Calculated properties

otherwise Cl-saturated Ge(001)(2×1), reaction Cl* + H* → HCl(g) (recombinative desorption) at the two atoms of one dimer (Ge-Cl and Sn-H), periodic surface cell, 2.56 nm²; HSE06-D3(BJ)//r2SCAN+rVV10 (remark: r2SCAN+rVV10 missed its lab check on barriers); barrier height: 1.47 eV; reverse barrier from the adsorbed products: 0.68 eV; overall activation energy, largest rise from any state to a later one, with desorption included: 1.48 eV
bare In0.5Ga0.5As(110), Ga atom (in C2H6Ga; bonded to 2 C, and to As of the surface) of reacted GaMe3 (split into C2H6Ga (on As) and CH3 (on Ga)), coverage 0.69 per nm²; HSE06 ΔSCF on r2SCAN+rVV10 geometries (remark: its lab check passed, but had no case like this; the alloy is an ordered stand-in; its calibration, in a metal, may not carry over; other products may be lower); BE(Ga 2p3/2) relative to E_vac of the surface prior to adsorption (single-line experimental calibration): 1122.31 eV
HfO2 (hafnium oxide) (Pca2_1), complex formed by hydrogen in an interstitial position and a silicon-on-hafnium substitution, charge 0, spin 1/2, about C1 symmetry, nucleus: O with 1 Si at 1.64 Å and 2 Hf at 2.19 to 2.21 Å, 1.64 Å from the atom with the most spin; DD-PBE0 on HSE06 geometries (remark: this charge is never the stable one; the electron may be partly the host's own); ¹⁷O isotropic hyperfine coupling constant: -57.7 MHz; ¹⁷O anisotropic hfi parameter (A∥ − a)/2: -12.7 MHz; integrated spin magnetization in the atom's Voronoi volume: 0.073 electrons
N_O + H near the interface of amorphous Al2O3 on amorphous InGaZnO4, z = 6.6 Å into amorphous InGaZnO4, with z = 0 at interface 2; HSE06 hybrid DFT (remark: one site in one model; one charge is only metastable; the glass itself may hold the carrier; includes a wider rearrangement of the stack; its depth differs with its charge; this method missed its lab check); +2/+1 CTL referenced to the VBM of amorphous InGaZnO4: 2.68 eV
hexagonal GaN, complex formed by a phosphorus-on-nitrogen substitution and a lithium-on-gallium substitution, charge +1, spin 1/2, about C1 symmetry, nucleus: N with 1 P at 1.75 Å, 2 Ga at 1.99 to 2.00 Å and 1 Li at 2.00 Å, 1.75 Å from the atom with the most spin; HSE06 hybrid DFT (remark: this charge is never the stable one); ¹⁴N principal hyperfine coupling constant (smallest in magnitude): -1.28 MHz; intermediate-magnitude principal value of the ¹⁴N hyperfine tensor: -1.72 MHz; A(¹⁴N) principal value (largest in magnitude): 9.37 MHz; part of the ¹⁴N hyperfine constant a_iso due to core-electron spin polarization: -3.13 MHz
pristine (100) facet of Cu, ordered monolayer of the phosphonic acid C11H26NO3P (R-PO(OH)2 → RPO3H* + ½ H2, R = 11-aminoundecyl), areal density 4.51 nm⁻², 2-molecule supercell; rev-vdW-DF2; number of tail bonds in the gauche conformation: 0 per cell; ⟨N_bonds⟩ (molecule–surface): 2.5 per molecule; mean molecule–substrate oxygen–copper bond distance: 2.05 Å
SiO2/Si0.75Ge0.25(110) strained to Si, O atom (bonded to 2 Si at 1.61 to 1.62 Å with an angle of 131°; 2.6 Å from the defect's centre; 5.3 Å into the amorphous SiO2 from the interface) at an O dangling bond (backed by one Si) with F in place of the O (charge 0; 5.8 Å into the amorphous SiO2 from the interface) in a stack; PBEsol ΔSCF on HSE06 geometries (remark: atoms' shifts narrowly missed their lab check; one small model of the interface); O 1s binding energy shift relative to the average inside the defect-free amorphous SiO2: 0.11 eV; initial-state contribution to the O 1s core-level shift relative to the mean line position inside defect-free amorphous SiO2: 0.01 eV; screening contribution to the O 1s binding-energy shift with respect to the average inside the a-SiO2 without the defect: 0.10 eV
HF2⁻-mediated In–N bond scission in the InN model cluster InF2(H2O)-NHIn(OH)2(H2O) in water, 1 M etchant, 3 more waters treated explicitly, bond from the metal to the incoming group forms first; ωB97M-V/C-PCM//B3LYP-D4 (remark: this method missed its lab check; the metal has fewer neighbors than in many solids, so may react far more easily than its film; the metal may hold too few waters; ωB97M-V's barriers on metals are below measured ones; forms with a further bridge, which can be much lower, were left out); ΔG‡(25 °C, largest rise from reactants or any earlier minimum, incl. off-path): 74.4 kJ/mol; log10 of the Eyring rate constant per bond (s⁻¹) at 25 °C and 1 M etchant: -0.2
amorphous Ga2O3, O atom (of a hydroxyl; neighbours Ga at 1.86 Å (which has 4 O), Ga at 1.97 Å (5 O); H at 0.968 Å; 0.97 Å from the defect) at interstitial H (charge -1; as a hydroxyl; nearest metals Ga at 2.4 Å, Ga at 2.4 Å, Ga at 2.9 Å, Ga at 3.3 Å and Ga at 3.4 Å); LAK ΔSCF on r2SCAN geometries (remark: a learned potential made the glass; metals trap two of the electrons; includes a lasting rearrangement of the glass; without the cell's charged background, about 0.2 eV higher per unit of positive charge); XPS chemical shift ΔEb of the O 1s level relative to its mean in the defect-free film: 1.92 eV
AlN(10-10), with one OH on each top Al and one H on each top N, band of the Al-O stretch of OH bonded to Al and Hf (one mode per cell) at the reacting site after the step O-H* + HfCl4 → O-HfCl3* + HCl, 0.9 nm² cell; DFT (PBEsol) (remark: not checked against measurements; the product may have lower forms); out-of-plane IR intensity per cell: 11 km/mol
the aqueous oxidation of the Ge-Ge bond of Ge(OH)F2-GeH3 (a cluster model of germanium) by peracetic acid, 3 further explicit waters, etchant at 1 mol/L, multistep oxidation; ωB97M-V/SMD//B3LYP-D4 (remark: this method missed its lab check; no saddle was found, so a constrained structure stands in for it); relative Gibbs free energy of TS1 (Ge-O bond making, Ge-Ge bond breaking, 25 °C, separated reactants = 0): 35.5 kJ/mol
initially bare diamond(100), with symmetric dimers (2×1), after adsorbing 4.0 HCl per nm², removal of one surface atom as CCl2(g), 1.01 nm^2 surface supercell; rev-vdW-DF2//r2SCAN+rVV10 (remark: not checked against measurements; an upper bound; r2SCAN+rVV10's magnetism here may be an artefact); E_rem, lowest value among the sites found, any ligands sourced from the surface: 9.24 eV
the reaction SiClN(C(CH3)(NCH(CH3)2))(CH(CH3)2)* → iPr-amd* + SiCl* on Ni/Si-terminated NiSi(010) (axes b < a < c), iPr-amd: N,N'-diisopropylacetamidinate; optB88-vdW//rev-vdW-DF2 (remark: not checked against measurements); energy of reaction with all species adsorbed separately: -0.70 eV
F-43m phase of InAs with Cl-for-As substitution at 6.25% of the As positions (doping level 1.1×10²¹ cm⁻³), periodic array of neutral dopants, at the undoped r2SCAN+rVV10 lattice, site symmetry mm2, no spin-orbit coupling; LAK on r2SCAN geometries (remark: not checked against measurements; the host is distorted throughout the cell; one dopant per cell can't show mixed charge states); number of mobile carriers per dopant in the bands of the host: 0.00
monoclinic ZrO2, complex formed by an oxygen-site vacancy and a lanthanum-on-zirconium substitution, charge 0, spin 1/2, on the O site with 3 Zr at a mean 2.09 Å, about C1 symmetry, nucleus: Zr with 6 O at 2.03 to 2.28 Å, with the most spin; r2SCAN on HSE06 geometries (remark: hardly checked against measurements for such a metal; the orbital term is left out, and may be large; the isotropic part lacks core polarization; in a test radical the isotropic part was over 25% off the all-electron value); ⁹¹Zr anisotropic hyperfine coupling constant b (A∥ = a + 2b): -14.1 MHz
F-Si(110) surface with each top Si atom singly terminated, etch step (*Si)(*SiF)2SiF + NH3(g) → (*Si)(*SiF)2Si(NH2) + HF(g) (NH3 replacing F), supercell cross-section 1.25 nm²; HSE06-D3(BJ)//r2SCAN+rVV10 (remark: r2SCAN+rVV10 missed its lab check on barriers); intrinsic activation barrier (referenced to the adsorbed reactants): 1.00 eV; barrier height relative to the separated reactants: 0.33 eV; Ea,rev (from an intermediate): 0.83 eV; overall activation energy (maximum energy rise from any state to any later state, desorption included): 1.03 eV
bare rutile SnO2(110), reaction Sn(OiPr)* + iPrOH(g) → Sn(OiPr)2* + H* (on O) at a top Sn atom (originally bonded to 5 O), 1.29 nm² cell; ωB97M-V//r2SCAN+rVV10 (remark: not checked against measurements; a state may be metastable; sensitive to the slab's thickness); reaction energy of ligand uptake: -0.16 eV
3C-GaP, nickel-on-gallium substitution, net magnetization 2 μB (q = -1), 1 μB (q = -2); HSE06 hybrid DFT; ε(-/2-) − Ev: 1.63 eV; Ec − ε(-/2-): 0.62 eV; vs observed: GaP (F-43m): defect level above the valence band 1.55 eV (for Ni, double acceptor (2-/-), substitutional on cation site), defect level below the conduction band 0.82 eV (for Ni, second acceptor, substitutional, DLTS and transient capacitance)
orthorhombic Hf0.5Zr0.5O2(100) on amorphous Al2O3, O atom (bonded to 3 Al at 1.81 to 1.83 Å; 2.6 Å from the defect's centre; 2.3 Å into the amorphous Al2O3 from the interface) at an O vacancy (charge +2; at the interface) in a stack; HSE06 ΔSCF (remark: atoms' shifts narrowly missed their lab check; one small model of the interface; the alloy is an ordered stand-in; includes this model's interface dipole); chemical shift of the O 1s line relative to its mean in defect-free orthorhombic Hf0.5Zr0.5O2: 1.38 eV
freestanding ZrO2 membrane with (-111) faces and 6 cation layers, derived from the monoclinic P21/c polymorph, with 2 H2O taken up on each face, doped with 1 Si for Zr per 44 Å² cell, dopants in the outermost cation layer; PBEsol on r2SCAN+rVV10 geometries (remark: not checked against measurements; includes a lasting rearrangement of the host); energy to dissolve Si, consuming low cristobalite and producing monoclinic ZrO2: 0.611 eV per Si
Ir (Fm-3m), (3 3 -1) surface, off-cut from (110), not reconstructed; RPBE on rescaled PBEsol geometries (remark: not checked against measurements); workfunction: 4.90 eV
WN (tungsten nitride) (Pm-3m), iron diffusing interstitially; optB86b-vdW on r2SCAN geometries; Fe magnetic moment at the saddle point: 0 μB
the gas-phase oxidative addition Ir(hfac)(CO) + CH3OH → IrH(CH3O)(hfac)(CO), hfac: hexafluoroacetylacetonate; transition-state theory with Eckart tunneling on PW6B95-D3(BJ)//ωB97X-D3(BJ) (remark: the same calculation in ωB97M-V missed its lab check on rates; overstated, as the saddle lies below the reactants; may be far slower at low pressure); log10 of the bimolecular rate constant in cm³/(molecule·s) at 100 °C (high-pressure limit): -9.5; log10 of the bimolecular rate constant in cm³/(molecule·s) at 200 °C (high-pressure limit): -10.1; log10 of the bimolecular rate constant in cm³/(molecule·s) at 300 °C (high-pressure limit): -10.8; log10 of the bimolecular rate constant in cm³/(molecule·s) at 400 °C (high-pressure limit): -11.4
amorphous In-Zn oxide (In:Zn = 1:1), 11 non-hydroxyl O atoms (those within 4 Å of the defect) at interstitial H (charge +1; as a hydroxyl; nearest metals In at 2.6 Å, In at 2.7 Å, In at 2.7 Å, In at 2.8 Å and In at 2.9 Å); r2SCAN meta-GGA (remark: not checked against measurements; a learned potential made the glass; without the cell's charged background, about 0.2 eV higher per unit of positive charge); mean initial-state ΔEB(O 1s) relative to the same atoms with no defect: 0.10 eV